Computed values

Calculations on In3Ga21Te10Br2S12 [#143] (large pair separation) with rVV10 yield a calculated E_LUMO − E_HOMO of 0.000 eV.
With hybrid DFT (HSE06), we obtain for P substituting for N (next to 6 Al) in In3GaAl4N8 [R-3m] (12.5% P) (remark: doubtful: the cell isn't fully relaxed) a calculated E_LUMO − E_HOMO of 0.000 eV.
Calculations on Si incorporated on the N sublattice (Si(N)) (6-fold site) in YZn3N3 [#194] (16.7% Si-doped) with hybrid DFT (HSE06) yield a calculated E_LUMO − E_HOMO of 0.000 eV.
With hybrid DFT (HSE06), we obtain for Fe incorporated on the Mn sublattice (Fe(Mn)) in Cu2MnZrS4 [#42] (on 1 of 4 sublattice sites) a calculated E_LUMO − E_HOMO of 2.229 eV, a M_tot per cell of 1 μ_B and a largest single-site spin moment (m_max) of 4.336 μ_B.
Calculations on In incorporated on the Ga sublattice (In(Ga)) in GaAl3As3Sb [#38] (25% In-doped) with vdW-DF3-opt2 yield a calculated E_LUMO − E_HOMO of 0.172 eV.
Calculations on Mo substituting for Cd in chalcopyrite CdSnAs2 [I-42d] (1 in 8) with DFT (r2SCAN) yield a calculated E_LUMO − E_HOMO of 0.000 eV.
With OFR2, we obtain for CdPo [F-43m] a calculated E_LUMO − E_HOMO of 0.000 eV.
With DFT (PBEsol), we obtain for Au substituting for B (6-fold site) in MgB4 [Pnma] (1 in 32) a calculated E_LUMO − E_HOMO of 0.000 eV.
With MGGAC, we obtain for BaPbOsO6 [P312] a calculated E_LUMO − E_HOMO of 0.516 eV.
With M11, we obtain for As incorporated on the S sublattice (As(S)) in Mg4STe3 [#31] (on 1 of 4 sublattice sites) a calculated E_LUMO − E_HOMO of 5.171 eV, a M_tot per cell of 1 μ_B and a largest single-site spin moment (m_max) of 0.331 μ_B.
Calculations on Ge incorporated on the Al sublattice (Ge(Al)) in SrAl2As2 [#166] (on 1 of 14 sublattice sites) with DFT (LDA) yield a calculated E_LUMO − E_HOMO of 0.000 eV.
With r2SCAN+rVV10, we obtain for As incorporated on the S sublattice (As(S)) (site 3 of 3) in ZrPtS3Te [#156] (3.7% As-doped) a calculated E_LUMO − E_HOMO of 0.000 eV.
With OFR2, we obtain for Si incorporated on the Al sublattice (Si(Al)) (site 2 of 3) in Ga5Al3Sb8 [#8] (on 1 of 6 sublattice sites) a calculated E_LUMO − E_HOMO of 0.000 eV.
Calculations on Li incorporated on the Si sublattice (Li(Si)) in tetragonal SiS2 [#122] (on 1 of 8 sublattice sites) with hybrid DFT (HSE06) yield a calculated E_LUMO − E_HOMO of 1.727 eV, a M_tot per cell of 1 μ_B and a largest single-site spin moment (m_max) of 0.266 μ_B.
With hybrid DFT (HSE06), we obtain for La incorporated on the Mo sublattice (La(Mo)) in layered hexagonal MgMoN2 (on 1 of 8 sublattice sites) (remark: doubtful: the moment doesn't fit the electron count, so bands are partly filled on this k-mesh) a calculated E_LUMO − E_HOMO of 0.000 eV, a M_tot per cell of 2.77 μ_B and a largest single-site spin moment (m_max) of 0.631 μ_B.
Calculations on Sn incorporated on the Zn sublattice (Sn(Zn)) in stannite-type Cu2ZnSiTe4 (on 1 of 4 sublattice sites) with r2SCAN+D3(BJ)-ATM yield a calculated E_LUMO − E_HOMO of 0.000 eV.
Calculations on a neutral In monovacancy (V(In)) (site 5 of 7) in In7AlPAs7 [#25] (calculated in a cell of 32 atoms) with vdW-DF-cx yield a calculated E_LUMO − E_HOMO of 0.000 eV.
With TM, we obtain for Pb incorporated on the Ti sublattice (Pb(Ti)) in D019 Ti3Al (5.56% Pb-doped) a calculated E_LUMO − E_HOMO of 0.000 eV.
Calculations on a neutral Te-on-Ge antisite (Te(Ge)) in CoGeTe [#61] (calculated in a cell of 24 atoms) with DFT (PBEsol) yield a calculated E_LUMO − E_HOMO of 0.000 eV.
With DFT (LDA), we obtain for a neutral Ge monovacancy (V(Ge)) (site 2 of 7) in Sn6Ge7Si3 [#6] (calculated in a cell of 32 atoms) a calculated E_LUMO − E_HOMO of 0.000 eV.
Calculations on As incorporated on the S sublattice (As(S)) (next to 4 Zn) in Cd2Zn3S5 [#8] (on 1 of 15 sublattice sites) with DFT (LDA) yield a calculated E_LUMO − E_HOMO of 0.000 eV.
With DD-r2SCANH, we obtain for a neutral Ta-on-Li antisite (Ta(Li)) in Na2LiTaS4 [#111] (calculated in a cell of 32 atoms) a calculated E_LUMO − E_HOMO of 3.607 eV.
Calculations on a substitutional Be atom (Be(C)) (site 1 of 2) in graphite (C) [#194] (on 1 of 48 sublattice sites) with GFN1-xTB (tight binding) yield a calculated E_LUMO − E_HOMO of 0.000 eV.
With vdW-DF2, we obtain for P incorporated on the Te sublattice (P(Te)) (2-fold site) in Al5Sb3Te3 [#6] (on 1 of 9 sublattice sites) a calculated E_LUMO − E_HOMO of 0.405 eV.
Calculations on a neutral Al monovacancy (V(Al)) (site 5 of 8) in Al8PAs3Sb4 [#6] (calculated in a cell of 32 atoms) with hybrid DFT (HSE06) yield a calculated E_LUMO − E_HOMO of 0.000 eV.
With HISS, we obtain for a neutral V vacancy in Ta3VN4 [P-6m2] (32-atom cell) (remark: doubtful: the moment doesn't fit the electron count, so bands are partly filled on this k-mesh) a calculated E_LUMO − E_HOMO of 0.000 eV, a M_tot per cell of 1.889 μ_B and a largest single-site spin moment (m_max) of 0.808 μ_B.
Calculations on H4Pb2CuO4Cl2 [P4mm] with DFT (PBEsol) yield a calculated E_LUMO − E_HOMO of 0.182 eV.
With DFT (LDA), we obtain for a neutral Zr-on-Sb antisite (Zr(Sb)) (site 1 of 2) in Zr3Pd4Sb4 [#121] (calculated in a cell of 33 atoms) a calculated E_LUMO − E_HOMO of 0.000 eV.
With DFT (PBEsol), we obtain for P incorporated on the O sublattice (P(O)) (site 1 of 3) in Al2O3 [#14] (8.33% P-doped) a calculated E_LUMO − E_HOMO of 0.000 eV.
With rVV10, we obtain for a neutral Te interstitial in WMo2VTe8 [P3m1] (36-atom cell) (remark: doubtful: the moment doesn't fit the electron count, so bands are partly filled on this k-mesh) a calculated E_LUMO − E_HOMO of 0.000 eV.
With DFT (PBEsol), we obtain for As incorporated on the O sublattice (As(O)) (next to 2 Ge and 1 Pd) in a sheet of Pd2GeO6 (on 1 of 30 sublattice sites) a calculated E_LUMO − E_HOMO of 0.470 eV.
Calculations on Se incorporated on the Sb sublattice (Se(Sb)) (site 1 of 3) in Ga7P2As2Sb3 [#8] (on 1 of 9 sublattice sites) with DFT (LDA) yield a calculated E_LUMO − E_HOMO of 0.000 eV.